{"compound": "fluorinated monoclinic HfO2(001) with a bridging F coverage of 7.6 per nm², in which 3.8 O per nm² have been replaced by 2 F each", "system": "reaction O(surface) + F2(g) → 2 F(surface) + 1/2 O2(g), 1.05 nm² supercell", "method": "RPBE//r2SCAN+rVV10", "remark": "not checked against measurements; the starting surface has a lower form", "mean ΔE_rxn from zero up to this coverage [eV]": -4.31}
{"compound": "initially bare GaN(10-10), after replacing 2 N by 3 O at 1.0 places per nm²", "system": "reaction 2 N(surface) + 3/2 O2(g) → 3 O(surface) + N2(g), 0.99 nm² cell", "method": "RPBE//r2SCAN+rVV10", "remark": "not checked against measurements", "mean ΔE_rxn from zero up to this coverage [eV]": -8.17}
{"compound": "rearranged form of hydroxylated tetragonal SrTiO3(001), SrO-ended, with OH that bridge two Sr and lattice OH, after adsorbing 6.6 HCl per nm²", "system": "reaction HCl(g) → HCl(surface, split or whole), 1.21 nm² cell", "method": "(RPA+rSE)@PBEsol//r2SCAN+rVV10", "remark": "not checked against measurements; a rebuilt layer, which a real surface needn't reach; rSE may overbind here", "mean ΔE_rxn from zero up to this coverage [eV]": -1.56}
{"compound": "initially bare Ag(111), after adsorbing 13.9 Br per nm²", "system": "reaction Br(g) → Br(surface), 0.86 nm² cell", "method": "RPBE//r2SCAN+rVV10", "remark": "r2SCAN+rVV10 missed its lab check; a rebuilt layer, which a real surface needn't reach", "mean ΔE_rxn from zero up to this coverage [eV]": -1.90}
{"compound": "m-WO3(001), initially bare, θ(HCl) = 2.8 nm⁻²", "system": "reaction HCl(g) → HCl(surface, split or whole), 1.08 nm² supercell", "method": "r2SCAN+rVV10", "remark": "not checked against measurements", "mean ΔE_rxn from zero up to this coverage [eV]": -0.92, "average reaction energy from 1.8 per nm² to this coverage [eV]": -0.92}
{"compound": "restructured α-cristobalite-phase SiO2(101) with NH2 present, following replacement of 2.5 NH2 per square nanometre by F", "system": "reaction NH2(surface) + 1/2 F2(g) → F(surface) + 1/2 N2(g) + H2(g), 1.63 nm² supercell", "method": "r2SCAN+rVV10", "remark": "not checked against measurements; the surface is metastable, as it has a lower form", "mean ΔE_rxn from zero up to this coverage [eV]": -2.66}
{"compound": "Si0.5Ge0.5(100) p(2×2) buckled-dimer surface with 9.8 Br atoms nm⁻² adsorbed on the initially clean surface", "system": "reaction HBr(g) → Br(surface) + 1/2 H2(g), 1.23 nm² supercell", "method": "r2SCAN+rVV10", "remark": "this method missed its lab check on metals; a rebuilt layer, which a real surface needn't reach; one random arrangement of the alloy", "mean ΔE_rxn from zero up to this coverage [eV]": -1.27}
{"compound": "Cl/diamond(100), coverage 2.0 Cl nm⁻², adsorbed on the clean 2×1 reconstruction with symmetric dimers", "system": "reaction Cl(g) → Cl(surface), 1.01 nm² supercell", "method": "RPBE//r2SCAN+rVV10", "remark": "r2SCAN+rVV10 missed its lab check on metals; r2SCAN+rVV10's magnetism here may be an artefact", "mean ΔE_rxn from zero up to this coverage [eV]": -2.98}
{"compound": "F-adsorbed HfN(100) (θ = 2.5 F/nm², initially adsorbate-free surface)", "system": "reaction HF(g) → F(surface) + 1/2 H2(g), 0.81 nm² supercell", "method": "RPBE//r2SCAN+rVV10", "remark": "not checked against measurements", "mean ΔE_rxn from zero up to this coverage [eV]": -2.27}
{"compound": "4H-SiC(11-20) with 14.9 F per nm² adsorbed onto the initially bare surface", "system": "reaction HF(g) → F(surface) + 1/2 H2(g), 1.07 nm² supercell", "method": "r2SCAN+rVV10", "remark": "this method missed its lab check on metals; a rebuilt layer, which a real surface needn't reach", "mean ΔE_rxn from zero up to this coverage [eV]": -1.66}
{"compound": "fluorinated MgO(111) holding 13.1 bridging F and 2.2 adsorbed HF, both per nm²", "system": "reaction HF(g) → HF(surface, split or whole), 0.92 nm² supercell", "method": "HSE06//r2SCAN+rVV10", "remark": "not checked against measurements", "mean ΔE_rxn from zero up to this coverage [eV]": -0.17, "average reaction energy from 1.1 per nm² to this coverage [eV]": -0.27}
{"compound": "initially bare NbN(100) with 7.7 × 10¹⁴ N cm⁻² replaced by O", "system": "reaction N(surface) + H2O(g) + 1/2 H2(g) → O(surface) + NH3(g), 0.78 nm² supercell", "method": "r2SCAN+rVV10", "remark": "not checked against measurements; a rebuilt layer, which a real surface needn't reach", "mean ΔE_rxn from zero up to this coverage [eV]": -0.47, "average reaction energy from 5.2 per nm² to this coverage [eV]": -0.44}